Computed values

Q: What does HSE06 hybrid DFT give for TlThF5 in P21/c?
A: The calculated VBM–CBM gap is 5.88 eV.

Task: estimate the r2SCAN meta-GGA result for BaIrSi in Cmce.
Answer: single-crystal elastic constant C44 50.0 GPa, single-crystal elastic constant C55 12.0 GPa and single-crystal elastic constant C66 10.4 GPa

Task: estimate the r2SCAN meta-GGA result for La2Pt6AlSi in Pmmn.
Answer: optical dielectric constant (real part, 633 nm) -1.6 and dielectric loss factor ε″ at 633 nm wavelength 19

Q: What does r²SCAN+rVV10 give for C16H6O8Pb2 in C2/m?
A: The C 2p orbital occupancy per atom is 2.6, the barycentre of the filled part of the C 2p band referenced to the valence band edge E_v is -5.17 eV, the O 2p orbital occupancy per atom is 4.7 and the barycentre of the filled part of the O 2p band referenced to the valence band edge E_v is -3.61 eV.

Q: What does r2SCAN meta-GGA give for BaCr5S8 in C2/m?
A: The net magnetic moment μ is 0.00 μB/atom.

Task: estimate the r2SCAN meta-GGA result for Ta4NiAl in P4/mcc.
Answer: ω_p 2.25 eV, Fermi-surface rms average of v_F 2.03 ×10⁵ m/s, ρλ 25.0 ×10⁻¹⁶ Ω m², lowest free-carrier plasma energy 1.91 eV, largest principal plasma frequency 2.80 eV and ρλ product along the best axis 20.3 ×10⁻¹⁶ Ω m²

Task: estimate the r2SCAN meta-GGA result for cubic double perovskite Ba2CaOsO6.
Answer: Bader partial charge averaged over Ba sites 1.60 e, Bader partial charge averaged over Ca sites 1.56 e, Bader partial charge averaged over Os sites 2.56 e and Bader partial charge averaged over O sites -1.22 e

When RuAsTe (arsenopyrite type, P21/c) is measured, the density is 8.58 g/cm³ (298 K, X-ray density).
Q: What does r2SCAN meta-GGA give for RuAsTe in P2_1?
A: The energy above the ground-state hull is 82 meV/atom, the cohesive energy of the solid is 4.20 eV atom⁻¹, the density ρ is 8.43 g/cc and the spin-orbit-corrected formation energy per atom is -0.386 eV atom⁻¹.

Task: estimate the r²SCAN+rVV10 result for Sr4Te3 in R-3m.
Answer: modulus of rigidity 15.4 GPa, E 39.0 GPa, Poisson's ratio 0.27, density ρ 4.27 g/cc, hydrostatic bulk modulus 28.2 GPa and Ranganathan–Ostoja-Starzewski anisotropy index 0.07

Task: estimate the r²SCAN+U result for Cu2Cr2O7 in C2/c.
Answer: ΔH_f -1.39 eV atom⁻¹

Q: What does r2SCAN meta-GGA give for LaRu2Ga2C in P4/mmm?
A: The shortest Ru–C bond length is 2.06 Å, the shortest Ru–Ga bond length is 2.58 Å and the shortest La–C bond length is 2.85 Å.

Task: estimate the r2SCAN meta-GGA result for CmCuZnP2 in P3m1.
Answer: mean atomic basin volume of curium from Bader analysis 19.3 Å^3, average Bader volume of Cu 13.7 Å^3, average Bader volume of Zn 13.1 Å^3 and average Bader volume of P 22.3 Å^3

Task: estimate the r2SCAN meta-GGA result for Sc4Ni3Ga in R-3m.
Answer: ΔH_f -0.51 eV atom⁻¹

Task: estimate the r2SCAN meta-GGA result for Ti8WBi2 in C2/m.
Answer: V/N 18.7 Å3/atom

Q: What does GW (G0W0 from r²SCAN) give for Ge8Se7S in P-1?
A: The Z factor at the valence band edge is 0.77, the spectral weight of the quasiparticle peak at the CBM is 0.78 and the calculated E_g (with SOC) is 1.58 eV.

Q: What does r²SCAN+U+rVV10 give for Sr2MnCl6 in P2_1/c?
A: The valence-band hole effective mass at an angle of 9° to the reciprocal axis c* is 12 m_e.

Q: What does r2SCAN meta-GGA give for CrNi3Pt in C2/m?
A: The D(E_F) with spin-orbit interaction is 1.00 per eV per atom and the spin-orbit-corrected cohesive energy E_coh is 4.55 eV atom⁻¹.

Q: What does r²SCAN+rVV10 give for CmPoBr in P4/nmm?
A: The calculated E_g (with SOC) is 0.00 eV.

Task: estimate the r2SCAN meta-GGA result for KCrSe2 in R3m.
Answer: electron DOS mass m_de 1.1 m_e, conduction band effective density of states N_c at room temperature 2.8e+19 cm^-3, energy of the next same-spin conduction band above the lowest conduction band 0.80 eV, separation between the spin-up and spin-down conduction band minima 0.83 eV, hole effective mass m_h* 2.5 m_e and m*_DOS,h 3.9 m_e

Task: estimate the r2SCAN meta-GGA result for LaScPd in P4/nmm.
Answer: C_abs/V of a small sphere in water (400–700 nm) 21 μm²/μm³ and C_abs/V of a small sphere in water (700–1350 nm) 5.6 μm²/μm³

Task: estimate the r²SCAN+U result for Rb4SrMn3F12 in Im-3m.
Answer: energy separation to the next valence band of the same spin 0.00 eV

Task: estimate the r2SCAN meta-GGA result for Hf6CoBi2 in P-62m.
Answer: perceptual lightness L* 76, color coordinate a* 1, CIE 1976 b* coordinate 2 and CIELAB chroma C* 3

Q: What does r2SCAN meta-GGA give for Y2Rh2Al in C2/c?
A: The Y 4d orbital occupancy per atom is 1.9, the DOS-weighted average of E − E_F over occupied Y 4d states is -2.38 eV, the Rh 4d orbital occupancy per atom is 8.5, the DOS-weighted average of E − E_F over occupied Rh 4d states is -2.56 eV, the Al 3p orbital occupancy per atom is 2.2 and the DOS-weighted average of E − E_F over occupied Al 3p states is -2.80 eV.

Task: estimate the r²SCAN+rVV10 result for CsRb2BiBr6 in P2_1/c.
Answer: abs(C_Q) for Rb 9.04 MHz, max. NQR freq. (Rb) 4.67 MHz, electric field gradient (EFG) V_zz at bismuth nuclei -5.15 ×10²¹ V/m², η of the EFG at Bi 0.60, abs(C_Q) for Bi 52.6 MHz and max. NQR freq. (Bi) 8.50 MHz